First-principles data

diffusion Monte Carlo on cohesion (with LDA's fixed nodes, against r²SCAN) predicts that hexagonal NaAlPH [P6_3mc] has a DMC correction to E_coh of -0.01 eV per atom.
diffusion Monte Carlo on cohesion (with LDA's fixed nodes, against r²SCAN) gives cryolite-type Na3ScCl6 a DMC correction to E_coh of 0.06 eV per atom.
diffusion Monte Carlo on cohesion (with LDA's fixed nodes, against r²SCAN) predicts that orthorhombic KSbTeO6 [Imma] has a DMC correction to E_coh of -0.14 eV per atom.
diffusion Monte Carlo on cohesion (with LDA's fixed nodes, against r²SCAN) predicts that Cs3SbH2 [P-1] has a DMC correction to E_coh of 0.10 eV per atom.
diffusion Monte Carlo on cohesion (with LDA's fixed nodes, against r²SCAN) predicts that rhombohedral Sc3AlO6 [R-3] has a DMC correction to E_coh of -0.08 eV per atom.
diffusion Monte Carlo on cohesion (with LDA's fixed nodes, against r²SCAN) gives rock-salt MgSe [Fm-3m] a DMC correction to E_coh of -0.02 eV per atom.
diffusion Monte Carlo on cohesion (with LDA's fixed nodes, against r²SCAN) predicts that rhombohedral NaSrBr3 [R-3] has a DMC correction to E_coh of 0.07 eV per atom.
diffusion Monte Carlo on cohesion (with LDA's fixed nodes, against r²SCAN) gives NaI3O8 [P-4] a DMC correction to E_coh of -0.18 eV per atom.
diffusion Monte Carlo on cohesion (with LDA's fixed nodes, against r²SCAN) gives monoclinic B8O [Cm] a DMC correction to E_coh of -0.14 eV per atom.
diffusion Monte Carlo on cohesion (with LDA's fixed nodes, against r²SCAN) predicts that monoclinic BaB2S4 [Cc] has a DMC correction to E_coh of -0.04 eV per atom.
diffusion Monte Carlo on cohesion (with LDA's fixed nodes, against r²SCAN) gives trigonal Sr2(CN2)F2 [P-3m1] a DMC correction to E_coh of -0.03 eV per atom.
diffusion Monte Carlo on cohesion (with LDA's fixed nodes, against r²SCAN) predicts that calcite-type magnesium carbonate has a DMC correction to E_coh of -0.05 eV per atom.
diffusion Monte Carlo on cohesion (with LDA's fixed nodes, against r²SCAN) predicts that rhombohedral Ba2CaB6O12 [R-3] has a DMC correction to E_coh of -0.08 eV per atom.
diffusion Monte Carlo on cohesion (with LDA's fixed nodes, against r²SCAN+rVV10) predicts that rhombohedral selenium (Se) [R-3] has a DMC correction to E_coh of -0.22 eV per atom.
diffusion Monte Carlo on cohesion (with LDA's fixed nodes, against r²SCAN) predicts that Mg3SeS2 [Cc] has a DMC correction to E_coh of -0.03 eV per atom.
diffusion Monte Carlo on cohesion (with LDA's fixed nodes, against r²SCAN) predicts that trigonal magnesium phosphide (Mg3P2) [P-3m1] has a DMC correction to E_coh of -0.14 eV per atom.
diffusion Monte Carlo on cohesion (with LDA's fixed nodes, against r²SCAN+rVV10) gives monoclinic Mg6Se5S [C2/m] a DMC correction to E_coh of -0.18 eV per atom.
diffusion Monte Carlo on cohesion (with LDA's fixed nodes, against r²SCAN) gives YAM (YAM) a DMC correction to E_coh of -0.01 eV per atom.
diffusion Monte Carlo on cohesion (with LDA's fixed nodes, against r²SCAN+rVV10) predicts that monoclinic CsSe4 [P2_1/c] has a DMC correction to E_coh of -0.23 eV per atom.
diffusion Monte Carlo on cohesion (with LDA's fixed nodes, against r²SCAN) predicts that orthorhombic SrSbF5 [Pbcm] has a DMC correction to E_coh of -0.07 eV per atom.
diffusion Monte Carlo on cohesion (with LDA's fixed nodes, against r²SCAN) gives BaBOF3 [P21/c] a DMC correction to E_coh of -0.09 eV per atom.
diffusion Monte Carlo on cohesion (with LDA's fixed nodes, against r²SCAN) predicts that monoclinic Ca4AsCl5 [C2/m] has a DMC correction to E_coh of -0.05 eV per atom.
diffusion Monte Carlo on cohesion (with LDA's fixed nodes, against r²SCAN) predicts that microcline (KAlSi3O8) has a DMC correction to E_coh of 0.08 eV per atom.
diffusion Monte Carlo on cohesion (with LDA's fixed nodes, against r²SCAN) predicts that NaMgF3 [Pnma] has a DMC correction to E_coh of -0.02 eV per atom.
diffusion Monte Carlo on cohesion (with LDA's fixed nodes, against r²SCAN) gives Ba3SiS5 [Pnma] a DMC correction to E_coh of -0.01 eV per atom.
diffusion Monte Carlo on cohesion (with LDA's fixed nodes, against r²SCAN) predicts that orthorhombic Na8As2Te [Immm] has a DMC correction to E_coh of 0.04 eV per atom.
diffusion Monte Carlo on cohesion (with LDA's fixed nodes, against r²SCAN+rVV10) predicts that triclinic Ca4ZrN4 [P-1] has a DMC correction to E_coh of -0.24 eV per atom.
diffusion Monte Carlo on cohesion (with LDA's fixed nodes, against r²SCAN) predicts that monoclinic Cs2BeO2 [P2_1/c] has a DMC correction to E_coh of -0.08 eV per atom.
diffusion Monte Carlo on cohesion (with LDA's fixed nodes, against r²SCAN) predicts that β-Si3N4 [P63/m] has a DMC correction to E_coh of 0.05 eV per atom.
diffusion Monte Carlo on cohesion (with LDA's fixed nodes, against r²SCAN) predicts that LiBSe2 [I-42d] has a DMC correction to E_coh of 0.02 eV per atom.
diffusion Monte Carlo on cohesion (with LDA's fixed nodes, against r²SCAN) predicts that NaSbP2S6 [P21] has a DMC correction to E_coh of -0.01 eV per atom.
diffusion Monte Carlo on cohesion (with LDA's fixed nodes, against r²SCAN) predicts that rhombohedral scandium oxide (Sc2O3) [R-3c] has a DMC correction to E_coh of -0.10 eV per atom.